Calculated properties

PBEsol on HSE06 geometries gives interstitial O in cubic Y<sub>2</sub>O<sub>3</sub> (charge -1, spin 1/2, about C1 symmetry, nucleus: Y with 7 O at 2.25 to 2.46 Å, 2.46 Å from the atom with the most spin) (remark: this charge is never the stable one; the isotropic part lacks core polarization) an A<sub>iso</sub>(⁸⁹Y) of 1.50 MHz and an anisotropic ⁸⁹Y hyperfine parameter b (A∥ = a + 2b) of -1.34 MHz.
RPBE//r2SCAN+rVV10 predicts that the reaction O-MoCl4* + BH3 → O-MoHCl3* + BH2Cl (ligand swap with a co-reactant; following O-H* + MoCl5 → O-MoCl4* + HCl; the grafted Mo is bonded to one O of the surface) on hydroxylated α-cristobalite SiO<sub>2</sub>(101) with 4.9 single silanols per nm² (1.63 nm² cell) (remark: not checked against measurements) has an adsorption energy prior to reaction, negative for binding of -0.48 eV, a reaction energy after desorption of the gaseous product, relative to the separated reactants of -0.26 eV, an energy of reaction from isolated reactants to adsorbed products, before any product desorbs of -0.07 eV and a ΔE<sub>des</sub> of the gaseous product of -0.19 eV.